AgInSn3 intermetallic [C2/m], (001) surface plane, 5.8 Å slab by DFT (PBEsol) -> work function 4.21 eV
Fe2Al intermetallic [I4/mmm], (110) surface plane, 10.1 Å slab by r2SCAN meta-GGA -> work function 4.67 eV
CsFeGaF6 (cesium iron gallium fluoride) [P312], (11-20) surface plane, 10.8 Å slab by DFT-LDA -> work function 3.84 eV
Au5Ag [Cmmm], (100) surface, 12.4 Å film by HSE06 hybrid DFT -> work function 4.81 eV